Computed values

HF attack on a Ge(OH)F2-OGe(OH)3 cluster representing GeO2 with Ge–O bond rupture in aqueous medium, plus 3 explicit H2O, etchant conc. 1 M, proceeding associatively on a path other than the lowest found | r2SCAN-D4/SMD//B3LYP-D4 (remark: this method missed its lab check) | Gibbs energy barrier at 25 °C (largest rise from the reactants or any minimum reached first) 42.0 kJ/mol
the aqueous cleavage of the Si-O bond of Si(OH)3-OSiH3 (a cluster model of SiO2) by water, no further explicit waters, etchant at 1 mol/L, associative path | ωB97M-V/C-PCM//B3LYP-D4 (remark: this method missed its lab check) | Gibbs energy of the reactant complex relative to the separated reactants (25 °C) 9.3 kJ/mol | Gibbs energy of the first transition state relative to the separated reactants (Si-O forms, 25 °C) 104.8 kJ/mol | Gibbs energy of the intermediate relative to the separated reactants (adduct, 25 °C) 101.6 kJ/mol | Gibbs energy of the second transition state relative to the separated reactants (Si-O breaks and H transfer, 25 °C) 142.0 kJ/mol | Gibbs energy of the product complex relative to the separated reactants (25 °C) 29.5 kJ/mol
α-cristobalite SiO2(101) with 4.9 single silanols per nm², reaction O-MoCl4* + BH3 → O-MoHCl3* + BH2Cl (ligand swap with a co-reactant; following O-H* + MoCl5 → O-MoCl4* + HCl; the grafted Mo is bonded to one O of the surface), 1.63 nm² cell | HSE06-D3(BJ)//r2SCAN+rVV10 with a ωB97M-V cluster correction (remark: not checked against measurements) | activation barrier (from the adsorbed state) 0.45 eV | transition-state energy (relative to the separated reactants) -0.45 eV | reverse barrier (from the adsorbed products) 0.52 eV | overall barrier (largest rise from any state to a later one, desorption included) 0.72 eV
ordered Hf0.5Zr0.5O2 (Pc, #7), manganese-on-hafnium substitution (Mn_Hf), μ_tot(q = 0) = 3 μB, μ_tot(q = -1) = 4 μB | r2SCAN + one-dimensional multiphonon theory with HSE06 coupling (remark: from an extrapolated curve; such values missed their lab check badly, and real capture can be far faster) | direct multiphonon capture cross-section at 300 K (electron capture at charge 0) 7.3e-20 cm²
Mg at the Σ5 (210)[001] symmetric tilt grain boundary in bcc Mo, substituting for Mo on the boundary plane, one solute atom per 0.89 nm² | DFT (r2SCAN) (remark: this method missed its lab check) | segregation energy from a substitutional site in bulk Mo (negative if bound) 0.03 eV
CH3C(CH)O adsorbed on Al/Rh-terminated RhAl(110) | rev-vdW-DF2 | net Bader charge on the adsorbate -1.22 e | work function change on adsorption (one adsorbate per 1.01 nm²) -0.56 eV | highest harmonic wavenumber of the adsorbate 3048 cm-1
AlN(0001) with NH2 on three of every four top Al atoms and NH3 on the fourth, with adsorbed BCl3, molecularly adsorbed at 1.00 per nm² | r2SCAN+rVV10 (remark: the slab has an unscreened polarization field) | shortest bond from adsorbate B to surface N 1.60 Å | shortest hydrogen bond (N-H···Cl, from the surface's H to the acceptor) 2.26 Å | largest change in B-Cl bond length on adsorption 0.154 Å
C2H5(ads) → CH3(ads) + CH2(ads) on Si-terminated t-WSi2(112) | r2SCAN+rVV10//rev-vdW-DF2 (remark: the same calculation in rev-vdW-DF2 missed its lab check) | activation barrier from the adsorbed reactant 2.55 eV
polar orthorhombic (Pca21) Hf0.5Zr0.5O2 with Sm on 18.8% of the cation sites and compensating vacancies on 4.69% of the O sites, stress-free, one quasi-random Hf13Zr13Sm6O61 cell, uniform polarization reversal through the tetragonal structure | r2SCAN+rVV10 (remark: not checked against measurements; the polar phase is strongly distorted; a more distorted form of the stress-free polar phase is lower; the tetragonal structure is distorted; the reversed state isn't stable) | barrier to reach the tetragonal phase 4.1 meV per formula unit
amorphous oxide with a metal composition of In:Ga:Zn = 2:1:2, 91 O atoms, non-defective cell, melt-quench realization 4 | DFT (r2SCAN) (remark: such values missed their lab check; a learned potential made the glass) | mean size of the quadrupole coupling C_Q of ¹⁷O (over all) 3.37 MHz | mean size of the quadrupole coupling C_Q of ¹⁷O (over the 33 bonded to 3 metals) 4.72 MHz | mean size of the quadrupole coupling C_Q of ¹⁷O (over the 57 bonded to 4 metals) 2.63 MHz
2H-WSe2 (P63/mmc), N on Se's site next to interstitial H, 2H polytype, at the measured lattice, charge 0 | DFT (r2SCAN) | Bader charge of W (mean over 3 atoms 2.4 Å from the defect's centre) 1.26 e | Bader charge of Se (mean over 6 atoms 3.2 Å from the defect's centre) -0.56 e | Bader charge of Se (one atom 3.3 Å from the defect's centre) -0.53 e | Bader charge of Se (mean over 3 atoms 3.8 Å from the defect's centre) -0.56 e | Bader charge of W (one atom 4.1 Å from the defect's centre) 1.10 e
amorphous InGaZnO4 with 6.9 OH groups/nm², C atom (bonded to H and 2 C; one of 4 alike) of intact adsorbed InCp, areal coverage of 0.86 per square nanometer | r2SCAN ΔSCF on r2SCAN+rVV10 geometries (remark: its lab check passed, but had no case like this; one small patch, and a learned potential made the glass; the surface is metastable, as it has a lower form; partly dissociated, with a bond stretched by over 18%) | core-level C 1s binding energy (from the vacuum level of the adsorbate-free surface, calibrated to one measured line) 288.53 eV
germanium telluride (R3m, #160), polar rhombohedral structure, in tension along [10-10], other stresses relaxed | DFT (r2SCAN) (remark: on a coarse k-mesh that may miss the band edges) | band gap (at r2SCAN's highest stress) 0.78 eV
loss of one H atom from adsorbed AlH2Br to the Al/Sc-terminated Al3Sc(111) surface, leaving AlHBr* and H* | r2SCAN+rVV10//rev-vdW-DF2 (remark: this method puts whole depositions too far uphill) | reaction energy (each species adsorbed separately) -0.52 eV
Li and Nb co-doped wurtzite GaN (8.33% and 8.33% of cation sites, respectively), 0 GPa, Ga40Li4Nb4N48 quasirandom supercell, single configuration | DFT (LDA) (remark: not checked against measurements) | static permittivity perpendicular to c (at fixed strain) 11.55 | static permittivity along c (at fixed strain) 16.44
neutral Ge atom interacting with a neutral Pt atom in vacuum, lowest electronic state found, relative to the separated-atom limit | scalar-relativistic MP2 (remark: not checked against measurements; lacks spin-orbit coupling, which matters here) | interaction energy (1 Å apart) 195.4 eV | interaction energy (1.1 Å apart) 121.2 eV | interaction energy (1.2 Å apart) 73.57 eV | interaction energy (1.3 Å apart) 43.41 eV | interaction energy (1.4 Å apart) 24.37 eV | interaction energy (1.5 Å apart) 12.30 eV